{"formula": "SrPb2I2Br4", "sg": "Pm", "xc": "DFT-HSE06", "calculated energy gap [eV]": 3.16}
{"formula": "BaCaN4", "sg": "C2", "case": "neutral Ca monovacancy (VCa), 24 atoms/cell", "xc": "OFR2", "density of states within about 0.4 eV of the Fermi energy [states/eV per atom]": 0.476}